compound & symmetry & functional & result \\
\hline
RbHg2MnCl8 & P-1 & r²SCAN+U+rVV10 & AFM–PM transition temperature T$_N$ 1.5 K; mean-field estimate of the ordering temperature 2.0 K; Weiss temperature θ$_W$ -1.3 K; magnon bandwidth 0.32 meV \\
MgGe$_2$VO$_6$ & P2$_1$/c & r2SCAN meta-GGA & AFM–PM transition temperature T$_N$ 60 K; mean-field estimate of the ordering temperature 335 K; Weiss temperature θ$_W$ -339 K; magnon bandwidth 59 meV; maximum magnon velocity 24 km/s; slowest spin-wave velocity v$_{sw}$ 5.6 km/s \\